{"formula": "RuO2(100) [P42/mnm] on a NiGe(101) [Pnma] substrate, fit 3", "xc": "r²SCAN+rVV10", "work of separation W_sep [J/m2]": 2.15, "closest atomic contact across the interface [angstrom]": 1.76, "contact potential [eV]": 1.05}
{"formula": "Fm-3m NbN(100) on Pnnm Ti2Se(100)", "xc": "r²SCAN+rVV10", "work of separation W_sep [J/m2]": 2.42, "closest atomic contact across the interface [angstrom]": 1.95, "contact potential [eV]": -0.851}
{"formula": "AlN(11-20) [P63mc] on a B6O(01-12) [R-3m] substrate", "xc": "r²SCAN+rVV10", "work of separation W_sep [J/m2]": 3.69, "closest atomic contact across the interface [angstrom]": 1.52, "interface dipole [eV]": -1.01}
{"formula": "NaCl(100) [Fm-3m] on a SrCN2(11-20) [R-3m] substrate, fit 3", "xc": "r²SCAN+rVV10", "work of separation W_sep [J/m2]": 0.390, "closest atomic contact across the interface [angstrom]": 2.40, "interface dipole [eV]": 0.417}
{"formula": "CuBr(110) [F-43m] on an AlGaAs2(100) [P-4m2] [zincblende (110)] substrate", "xc": "r²SCAN+rVV10", "work of separation W_sep [J/m2]": 1.07, "closest atomic contact across the interface [angstrom]": 2.29, "interface dipole [eV]": -0.258}
{"formula": "BaF2(110) [Fm-3m] on a PtO2(010) [Pnnm] substrate", "xc": "r²SCAN+rVV10", "work of separation W_sep [J/m2]": 0.310, "closest atomic contact across the interface [angstrom]": 2.92, "interface dipole [eV]": -0.549}
{"formula": "Fm-3m KCl(100) on Pnnm In4Se3(010)", "xc": "r²SCAN+rVV10", "work of separation W_sep [J/m2]": 0.136, "closest atomic contact across the interface [angstrom]": 3.02, "interface dipole [eV]": -0.585}
{"formula": "ZnF2(101) [P42/mnm] on a MgB9N(0001) [R-3m] substrate", "xc": "r²SCAN+rVV10", "work of separation W_sep [J/m2]": 1.32, "closest atomic contact across the interface [angstrom]": 1.44, "interface dipole [eV]": 0.490}